Simulation summary

HfSi6C7 in R3m by DFT (r2SCAN) => electron effective mass 1.06 electron masses
GeHfO8PbSi in P2 by DFT-PBEsol => electron effective mass 0.31 electron masses